First-principles data

Q: What does HSE06 give for AuCu$_5$Sn$_6$ (#148)?
A: The N(E) within ~0.4 eV of E$_F$ is 0.284 states/eV per atom.

Q: What does HISS give for the LaAgZn$_2$ (100) surface (#62) (10.5 Å thin film)?
A: The vacuum work function is 3.18 eV.

Q: What does r2SCAN+SOC give for the Cd$_{\mathrm{Sn}}$ defect in D019 Ti$_3$Sn (#194) (1-in-6 replacement)?
A: The N(E) within ~0.4 eV of E$_F$ is 1.070 states/eV per atom.

Q: What does r2SCAN+D3(BJ) give for the Ti$_2$N (10$\bar{1}$1) surface (#162) (12.9 Å thin film)?
A: The N(E) within ~0.2 eV of E$_F$ is 0.802 states/eV per atom.

Task: estimate the AM05 result for the trirutile ZnTa$_2$O$_6$ (001) surface (13.7 Å thin film).
Answer: electron affinity χ 4.58 eV

Q: What does DD-r2SCANH give for Sb substituting for Cd (site 5 of 5) in Cd5Zn5S8Te2 (P1) (1 in 10)?
A: The calculated energy gap between occupied and unoccupied states is 1.279 eV, the cell spin magnetic moment is 1 Bohr magnetons and the largest local magnetic moment (spin contribution) is 0.319 Bohr magnetons.

Task: estimate the DD-PBE0 result for BaSrCa$_2$Sb$_2$O (#44).
Answer: calculated E$_{gap}$ 1.42 eV

Q: What does HISS give for the P$_{\mathrm{Se}}$ defect (next to 1 Rh and 2 Sb) in a sheet of RhSbSe$_4$ (1-in-24 replacement)?
A: The calculated energy gap between occupied and unoccupied states is 0.941 eV, the cell spin magnetic moment is 1 Bohr magnetons and the largest local magnetic moment (spin contribution) is 0.335 Bohr magnetons.

Q: What does vdW-DF3-opt1 give for Mg$_2$Ir$_5$AlB$_2$ (#127)?
A: The N(E) within ~0.4 eV of E$_F$ is 0.295 states/eV per atom.

Q: What does r2SCAN give for the Ir$_5$Co (10$\bar{1}$0) surface (#189) (4.0 Å thin film) (remark: not the ground state)?
A: The N(E) within ~0.2 eV of E$_F$ is 1.077 states/eV per atom, the spin polarization near E$_F$ is -40.63 % and the largest local magnetic moment (spin contribution) is 2.135 Bohr magnetons.

Q: What does r2SCAN give for the Ag$_{\mathrm{Fe}}$ defect (site 2 of 2) in orthorhombic FeSi$_2$ (1-in-8 replacement)?
A: The substitutional energy is 3.85 eV.

Task: estimate the r2SCAN+rVV10 result for Ca4As7P (Cm) (remark: doubtful: it includes the strain energy of another functional's geometry).
Answer: formation energy referenced to the P21/m phases of CaAs$_2$ and CaP$_2$ 6.270 meV/atom

Task: estimate the PBEsol result for CaY3 (P63/mmc).
Answer: ΔH$_f$ 0.11 eV/atom

Q: What does r2SCAN give for the Si$_{\mathrm{As}}$ defect in Ga$_4$NPAs$_2$ (#38) (1-in-8 replacement)?
A: The substitutional energy is 1.57 eV.

Q: What does HSE06 give for the Va$_{\mathrm{Ba}}^{×}$ defect in Ba$_3$Ca$_3$As$_2$P$_4$ (#189) (36-atom supercell)?
A: The calculated widest gap in the density of states around E$_F$ is 0.637 eV and the calculated energy gap between occupied and unoccupied states is 0.000 eV.

Q: What does PBEsol give for the Al$_{\mathrm{In}}$ defect in InGa$_2$Sb$_3$ (#5) (1-in-6 replacement)?
A: The a-axis lattice constant is 7.807 angstrom, the b-axis length is 9.411 angstrom, the c-axis lattice parameter is 7.809 angstrom, the average nearest-neighbor distance at the 10-coordinate dopant site is 3.208 angstrom and the per-atom volume change ΔV/V$_0$ is -0.958 %.